Simulation summary

According to PET-OMAD-S (machine-learned potential), the (001) surface of Y2GeSb (Cmcm) (8.2 Å film) has a surface energy of 1.0 J/m2.

At the SevenNet-l3i5 (machine-learned potential) level, a silver dopant on a cadmium site (Ag$_{Cd}$) in Cu$_2$CdGeSe$_4$ (copper cadmium germanium selenide) (Pc) (substitution level 1/4) shows a ΔE$_{sub}$ of 1.0 eV.

At the SevenNet-0 (machine-learned potential) level, Ir$_2$ZnAl (P4/mmm) shows a K$_0$ of 239 GPa.

At the r2SCAN meta-GGA level, the (101) face of Ti$_5$CuAl$_4$ (P4/mmm) (11.1 Å thick) shows a surface energy of 2.2 J/m2.

At the r2SCAN meta-GGA level, the (010) face of Nb$_{11}$Mo (Cmmm) (6.9 Å thick) shows a density of states within about 0.2 eV of the Fermi energy of 1.263 states/eV per atom.

At the PET-MAD-S 1.6 (machine-learned potential) level, an iridium dopant on a germanium site (Ir$_{Ge}$) in chalcopyrite cadmium germanium diarsenide (I$\bar{4}$2d) (substitution level 1/8) shows a ΔE$_{sub}$ of 1.2 eV.

At the DFT (PBEsol) level, a neutral interstitial boron atom (B$_{i}$) in Sr$_3$Au$_9$Ag$_2$ (C2/m) (28-atom host supercell) shows a density of states within about 0.4 eV of the Fermi energy of 0.330 states/eV per atom.

At the DFT (PBEsol) level, the (10$\bar{1}$0) face of Au$_2$In$_6$Sn (P$\bar{3}$m1) (8.0 Å thick) shows a surface energy of 0.7 J/m2.